Simulation summary

Compound  Space group  System  Theory  Largest moment of an atom by r2SCAN+U+V [μB]
α-FeO(OH)  -  -  r2SCAN+U+V (U and V by linear response)  3.97
LiVN2F4  I-4, no. 82  element: V  r2SCAN+U+V (U and V by linear response)  1.41
LiFeF4  I4_1md, no. 109  element: Fe  r2SCAN+U+V (U and V by linear response)  4.02
CsCoO2  I-42d  element: Co  r2SCAN+U+V (U and V by linear response)  2.82
MnCl2  P-1  element: Mn  r2SCAN+U+V (U and V by linear response)  4.59
CrF2  P21/c  element: Cr  r2SCAN+U+V (U and V by linear response)  3.15
Li3Fe5S8  P-4, no. 81  element: Fe  r2SCAN+U+V (U and V by linear response)  3.78
KCuMnS2  I-4m2, no. 119  element: Mn  r2SCAN+U+V (U and V by linear response)  4.28
Cr5SBr8  C2/m  element: Cr  r2SCAN+U+V (U and V by linear response)  3.62
CrClF2  P4_2/mnm, no. 136  element: Cr  r2SCAN+U+V (U and V by linear response)  2.48
KNiCl3  Pm-3m, no. 221  element: Ni  r2SCAN+U+V (U and V by linear response)  1.74
RbPdCrF6  F-43m, no. 216  element: Pd  r2SCAN+U+V (U and V by linear response)  2.48